Task: estimate the r2SCAN+rVV10 result for calcium-doped HfO2 in the polar Pca2_1 phase, Ca on 3.12% of cation sites with compensating V_O on 1.56% of O sites ((001) layer biaxially strained by -3%, one Hf31CaO63 quasirandom cell, no configurational averaging).
Answer: Ca effective coordination number 5.8, average bond length of Ca 2.261 angstrom, Hf effective coordination number 6.7, average bond length of Hf 2.104 angstrom, O effective coordination number 3.4 and average bond length of O 2.104 angstrom

Task: estimate the r2SCAN ΔSCF on r2SCAN+rVV10 geometries result for a surface Mo atom (bonded to 10 Mo, and to N of the adsorbate; 0.1 Å above the adsorbate-free surface's top heavy atom; one of 4 alike) beside the adsorbed product of the step Ti(NMe2)4 → Ti(NMe2)3* + NMe2* on Mo(110) (clean surface) (areal coverage of 0.89 per square nanometer) (remark: its lab check passed, but had no case like this; the product may have lower forms).
Answer: Mo 3d5/2 core-electron binding energy (CEBE) from E_F on a scale anchored to one measured line 227.76 eV, Mo 3d5/2 chemical shift referenced to the substrate's own Mo 3d5/2 line -0.14 eV, initial-state term of ΔE_B(Mo 3d5/2) relative to the substrate line -0.03 eV and ΔBE_final(Mo 3d5/2) vs. substrate peak -0.11 eV

Q: What does LDA give for polar orthorhombic (Pca21) ZrO2 with Ce on 12.5% of the cation sites (stress-free, one quasi-random Zr28Ce4O64 cell, single domain, axis 1 the long one and 3 along the polarization as counted from fluorite) (remark: not checked against measurements)?
A: The stiffness coefficient C44 is 80 GPa, the stiffness coefficient C55 is 81 GPa and the stiffness coefficient C66 is 114 GPa.

Q: What does r2SCAN give for an O atom (bonded to 4 In; 3.04 Å from the defect) at interstitial H (charge -1; as a hydroxyl; nearest metals In at 2.4 Å, In at 2.6 Å, Zn at 2.6 Å, In at 2.6 Å and In at 3.3 Å) in a-InGaZnO (In:Ga:Zn = 2:1:1) (remark: not checked against measurements; a learned potential made the glass; it may ionize in a larger cell; metals trap two of the electrons, and in HSE06 such forms are almost never as stable as charge +1; without the cell's charged background, about 0.2 eV higher per unit of positive charge; with the core hole its sign may differ)?
A: The initial-state ΔBE(O 1s) vs. the O mean in the defect-free film is 0.03 eV and the initial-state chemical shift of the O 1s XPS binding energy from the same atom's defect-free value is -0.30 eV.

Task: estimate the r2SCAN+rVV10 result for the reaction O-H* + HfCp2Me2 → O-Hf(C5H5)Me2* + CpH (HfCp2Me2 = bis(cyclopentadienyl)dimethylhafnium) on β-Si3N4(0001) with 6.0 OH and 6.0 NH per nm² (1.50 nm² cell) (remark: the slab has a lower form).
Answer: Bader partial charge on the reacting O atom in the transition-state structure -1.52 e, Bader partial charge on the reacting H atom in the transition-state structure 0.30 e and Bader partial charge on the reacting Hf atom in the transition-state structure 2.23 e

Task: estimate the PBE0-D3(BJ)//ωB97X-D3(BJ) result for the gas-phase dissociative ionization e⁻ + C3F3 → CF2C + CF⁺ + 2 e⁻ (parent molecule: trifluoropropargyl radical) (remark: not checked against measurements).
Answer: thermochemical threshold E_th(0 K) 15.16 eV

Task: estimate the r2SCAN+rVV10 result for the ligand transfer F* + Si(CH3)3(NMe2) → NMe2* + SiF(CH3)3, which hands NMe2 to a top Si atom (originally bonded to 3 O and 1 F) on α-cristobalite SiO2(101) with 4.9 F per nm² (1.63 nm² cell) (remark: this method missed its lab check on barriers).
Answer: activation energy from the adsorbed state 1.20 eV, transition-state energy relative to the separated reactants 0.62 eV, reverse barrier height referenced to the adsorbed products 1.47 eV and effective barrier including desorption, defined as the largest rise from any state to a later state 1.20 eV

Q: What does r2SCAN on r2SCAN+rVV10 geometries give for a C atom (bonded to 3 H and O) of gaseous methoxytrimethylsilane (SiMe3(OMe)) (single molecule in vacuum)?
A: The initial-state Bader charge of C (no core hole) is 0.57 e and the Bader charge of C with the core hole (hole charge included) is -0.56 e.

Task: estimate the a collision-limit estimate on r2SCAN-D4//PBE0-D3(BJ) result for the gas-phase reaction Sn(nBu)Cl3 → SnCl3 + nBu (remark: not checked against measurements).
Answer: log10(k∞,max/s⁻¹) at 200 °C -7.3, log10(k∞,max/s⁻¹) at 300 °C -2.5 and log10(k∞,max/s⁻¹) at 400 °C 0.9

Task: estimate the harmonic transition-state theory on RPBE//rev-vdW-DF2 result for the reaction Ta(N(CH3)2)* → Ta* + N(CH3)2* on N-terminated ε-TaN(10-11).
Answer: log₁₀ of the forward rate constant k_f (s⁻¹) at 200 °C -2.4, log₁₀ of the forward rate constant k_f (s⁻¹) at 300 °C 0.1, log₁₀ of the forward rate constant k_f (s⁻¹) at 400 °C 1.8 and log₁₀(k_−1/s⁻¹), reverse step, per site with θ = 1 for each reacting adsorbate, T = 300 °C 7.6

Task: estimate the r2SCAN + Landauer transport result for the asymmetric 52.2° grain boundary (5 -11 3)/(-5 -9 7) (Σ31) in fcc Al (remark: this method missed its lab check).
Answer: RA 0.346 fΩ m², mean probability of electron backscattering into the (5 -11 3) grain for incidence from that grain 33.5 %, mean probability of electron backscattering into the (-5 -9 7) grain for incidence from that grain 31.9 % and Landauer conductance per unit area 0.9464 ×10¹⁵ S/m²

Q: What does r2SCAN + Boltzmann transport with a constant mean free path give for MnP-type PdSi (DFT-r2SCAN optimised structure, b_0 < a_0 < c_0) (remark: this method missed its lab check; the bands' parts of the mean Hall coefficient nearly cancel, so unequal scattering could change even its sign)?
A: The 295 K Hall concentration (unsigned, from the mean Hall coefficient) is 6.43 ×10²² cm⁻³ and the μ_H/λ at 295 K (mean free path λ in nm) is 0.705 cm2/V·s.

Q: What does PBEsol give for wurtzite Al0.67Sc0.33N with germanium substituted on 6.25% of cation sites and a compensating cation-vacancy concentration of 2.08% of cation sites (no applied stress, one SQS realization with cell contents Al28Sc16Ge3N48) (remark: the same calculation in r2SCAN+rVV10 missed its lab check)?
A: The kt2 (electromechanical coupling) is 24.0 %.

Task: estimate the LAK on r2SCAN geometries result for an O atom (neighbours Ga at 1.90 Å (which has 3 O), Zn at 1.95 Å (4 O), Zn at 2.02 Å (4 O), Zn at 2.04 Å (4 O); 2.84 Å from the defect) at an O vacancy (charge +1; the missing O was bonded to 1 Ga and 3 Zn; nearest metals Ga at 1.8 Å, Zn at 2.1 Å, Zn at 2.9 Å, Zn at 3.1 Å and Ga at 3.3 Å) in amorphous InGaZnO4 (cooled at 3 K/ps) (remark: a learned potential made the glass; it may ionize in a larger cell; this form is never the stable one in HSE06).
Answer: atomic s spin population ρ_s in the PAW sphere 0.007 electrons and p-electron spin moment of the atom within its PAW sphere 0.062 electrons

Task: estimate the HSE06 result for an interstitial H atom near the interface of Al2O3 with Al0.25Ga0.75N(0001) (in a-Al2O3, 1.2 Å from interface 1 with the Ga face (0001) of Al0.25Ga0.75N, relaxed with 1 O bond(s) at charge +1 and 1 Al bond(s) at charge -1) (remark: one site in one model; its depth differs with its charge; this method missed its lab check; includes rebonding).
Answer: mass-weighted distortion ΔQ (+1/-1) 5.3 amu^½ Å

Q: What does optB88-vdW//rev-vdW-DF2 give for the reaction CH3CHCH2* → CH3CHCH* + H* on Al-terminated θ-CuAl2(001) (remark: not checked against measurements)?
A: The reaction energy for separately adsorbed reactants and products is -0.01 eV.